Simulation summary

Q: What does DFT-PBE give for PtCoOSe [#160] (+1.5% [11-20] uniaxial strain)?
A: The calculated band gap is 0.0 eV.

Task: estimate the HSE06@PBE result for GeSi3O8 [#5].
Answer: calculated band gap 6.7 eV

Task: estimate the GW (G₀W₀@PBE) result for CuAu-ordered GaAlN2 (strained +4.5% in shear between [110] and [001]).
Answer: calculated band gap 3.9 eV

Task: estimate the WC result for LiAuPbAl [#216].
Answer: calculated band gap 0.0 eV